Computed values

When gaseous GeF3Cl (name: chlorotrifluorogermane) is calculated with CCSD(T)//ωB97X-D3(BJ), the vertical ionization potential is 13.45 eV. We ran r²SCAN + Boltzmann transport with a constant mean free path on NbSiAs (P4/nmm, no. 129) (r2SCAN structure) (remark: this method missed its lab check; the mean Hall coefficient's sign depends on the scattering that is assumed; the bands' parts of the mean Hall coefficient nearly cancel, so unequal scattering could change even its sign) and found that its ordinary R_H (B ∥ a, B → 0, 295 K) is -8.56 ×10⁻¹⁰ m³/C, its low-field ordinary Hall coefficient R_H at 295 K for B ∥ c is 17.6 ×10⁻¹⁰ m³/C and its orientation-averaged normal Hall coefficient at 295 K (low field, negative for n-type conduction) is 0.157 ×10⁻¹⁰ m³/C. We ran LDA on r²SCAN geometries on the (110) APB in SiC (F-43m, no. 216) (after sliding sideways from the ideal structure, with 10×10²⁰ free electrons per cm³) (remark: not checked against measurements) and found that its planar fault energy is 2088 mJ/m². When an isolated pair of neutral Ni and Ag atoms (lowest electronic state found, spin-unrestricted) is calculated with scalar-relativistic r²SCAN, the N_α − N_β at R = 2.2 Å is 1.